When the (100) surface plane of orthorhombic AgCuS (silver copper sulfide) (space group Cmcm) (7.8 Å film) is calculated with GGA-PBE (remark: doubtful: it includes the strain energy of another functional's geometry), the surface energy γ is 0.16 J m-2.

We ran GGA-PBE on the (001) surface plane of MnP-type nickel monosilicide (5.6 Å film) and found that its surface energy γ is 1.86 J m-2.

We ran SevenNet-l3i5 (machine-learned potential) on the (11-20) surface plane of hexagonal Ti2Zr (space group P-6m2) (11.7 Å film) and found that its surface energy γ is 1.23 J m-2.

When the (100) surface plane of tetragonal GaIn4Sb5 (space group I-4m2) (7.0 Å film) is calculated with MACE-MPA-0 (machine-learned potential), the surface energy γ is 0.41 J m-2.

We ran GGA-PBE on the (11-20) surface plane of hexagonal NbTaC2 (space group P-6m2) (5.5 Å film) (remark: doubtful: it includes the strain energy of another functional's geometry) and found that its surface energy γ is 2.18 J m-2.

We ran GGA-PBEsol on the (11-20) surface plane of hexagonal NiRh2Fe (space group P-6m2) (7.8 Å film) (remark: doubtful) and found that its surface energy γ is 2.89 J m-2.

When the (10-10) surface plane of hexagonal InMg5 (space group P-62m) (4.8 Å film) is calculated with GGA-PBEsol, the surface energy γ is 0.81 J m-2.

We ran PET-OMat-S (machine-learned potential) on the (11-20) surface plane of rhombohedral CrAuS2 (space group R-3m) (5.3 Å film) and found that its surface energy γ is 0.65 J m-2.

When the (101) surface plane of θ-CuAl2 (space group I4/mcm) (3.8 Å film) is calculated with PET-OMAD-S (machine-learned potential), the surface energy γ is 1.28 J m-2.

When the (001) surface plane of tetragonal Cu2Sb (dicopper antimonide) (space group P4/nmm) (18.5 Å film) is calculated with WC (remark: doubtful: it includes the strain energy of another functional's geometry), the surface energy γ is 0.63 J m-2.

We ran PET-OMat-S (machine-learned potential) on the (110) surface plane of half-Heusler BiPtLu (9.2 Å film) and found that its surface energy γ is 0.93 J m-2.

We ran GGA-PBE on the (110) surface plane of chalcopyrite copper indium diselenide (space group I-42d) (6.1 Å film) (remark: doubtful: it includes the strain energy of another functional's geometry) and found that its surface energy γ is 0.38 J m-2.

We ran rSCAN on the (100) surface plane of monoclinic In4Au (space group C2/m) (6.0 Å film) (remark: doubtful: it includes the strain energy of another functional's geometry) and found that its surface energy γ is 0.45 J m-2.

We ran GGA-PBEsol on the (100) surface plane of orthorhombic SnAg3 (9.6 Å film) and found that its surface energy γ is 0.75 J m-2.

We ran WC on the (11-20) surface plane of rhombohedral Al2CTe (space group R3m) (7.3 Å film) (remark: doubtful: it includes the strain energy of another functional's geometry) and found that its surface energy γ is 0.64 J m-2.

When the (010) surface plane of orthorhombic TiSiO4 (titanium orthosilicate) (space group Cmmm) (12.7 Å film) is calculated with revPBE (remark: doubtful: it includes the strain energy of another functional's geometry), the surface energy γ is 0.64 J m-2.

We ran PET-OMAD-S (machine-learned potential) on the (10-10) surface plane of Fe2P-type Pt2Ge (11.8 Å film) and found that its surface energy γ is 1.50 J m-2.

When the (10-10) surface plane of trigonal Sn2CuAu (space group P-3m1) (11.0 Å film) is calculated with GGA-PBEsol, the surface energy γ is 0.83 J m-2.

We ran GGA-PBEsol on the (110) surface of SnSi2 (space group I4/mmm) (11.8 Å film) and found that its surface energy γ is 0.67 J m-2.

We ran GGA-PBE on the (11-20) surface of Si2CGe (space group R3m) (6.9 Å film) and found that its surface energy γ is 0.54 J m-2.

When the (001) surface of Sc2InN3 (space group Immm) (4.8 Å film) is calculated with PET-OMAD-S (machine-learned potential), the surface energy γ is 3.02 J m-2.

When the (100) surface plane of orthorhombic AlGaN2 (space group Pmn21) (4.8 Å film) is calculated with PET-OMAD-S (machine-learned potential), the surface energy γ is 2.15 J m-2.

When the (010) surface plane of orthorhombic SnGeO4 (space group Cmmm) (10.0 Å film) is calculated with GGA-PBEsol (remark: doubtful: it includes the strain energy of another functional's geometry), the surface energy γ is 1.18 J m-2.

Experiment gives Co (phase not stated) a mean surface energy of 2.282 J/m² (high temperature, printed temperature unit doubtful). When the (0001) surface plane of dhcp cobalt (6.0 Å film) is calculated with GGA-PBE (remark: doubtful: it includes the strain energy of another functional's geometry), the surface energy γ is 2.14 J m-2.

When the (111) surface plane of cubic Tl2SnCl6 (thallium hexachlorostannate) (space group Fm-3m) (17.8 Å film) is calculated with DFT-LDA, the surface energy γ is 0.14 J m-2.

When the (11-20) surface of MgZnO2 (space group R3m) (6.5 Å film) is calculated with GGA-PBE (remark: doubtful: it includes the strain energy of another functional's geometry), the surface energy γ is 1.18 J m-2.

We ran DFT-LDA on the (110) surface plane of thortveitite-type indium disilicate (5.1 Å film) and found that its surface energy γ is 1.16 J m-2.

We ran PW91 on the (101) surface plane of tetragonal Co2BaAs2 (space group I4/mmm) (11.1 Å film) (remark: doubtful: it includes the strain energy of another functional's geometry) and found that its surface energy γ is 0.99 J m-2.

We ran GGA-PBEsol on the (010) surface plane of orthorhombic Ba2Si3Ge (space group Imm2) (4.7 Å film) and found that its surface energy γ is 0.75 J m-2.

When the (110) surface plane of tetragonal RhO2 (rhodium dioxide) (space group P42/mnm) (12.7 Å film) is calculated with optB88-vdW, the surface energy γ is 1.55 J m-2.

When the (111) surface plane of cubic silver oxide (8.2 Å film) is calculated with GGA-PBEsol, the surface energy γ is 0.60 J m-2.

When the (100) surface of PbCd4Se5 (space group Imm2) (6.6 Å film) is calculated with optB88-vdW (remark: doubtful: it includes the strain energy of another functional's geometry), the surface energy γ is 0.38 J m-2.